First-principles data

1. 4H-SiC (P6$_3$mc, hexagonal), complex of a P-for-Si substitution and a missing Si atom, lowest formation energy configuration for each q: HSE06 hybrid DFT (remark: the spin is unsure; not checked against measurements) relaxation volume (charge 0) -0.3 Å³, slope of the formation energy with tensile biaxial strain in the (001) plane (charge 0) 15 meV/%, slope of the formation energy with tensile strain under uniaxial stress along [100] (charge 0, minimum over orientations) 1 meV/%, slope of the formation energy with tensile strain under uniaxial stress along [100] (charge 0, maximum over orientations) 8 meV/%